Simulation summary

Compound & Case & Functional & Shortest Na–Si distance among the neighbors of Na and of its initial site [Å] & d(Na–Si) for the 2nd closest Si neighboring Na or its starting site [Å] & d(Na–C) for the 2 closest C neighboring Na or its starting site [Å] & Na···Si contact distance for the 3rd to 4th closest of the Si atoms adjacent to Na or to its site before relaxation [Å] \\
\hline
3C-SiC & Na_C center, +2 charge state, spin 1/2, Na relaxed off-center & r²SCAN & 2.27 & 2.32 & 2.49 & 2.64 \\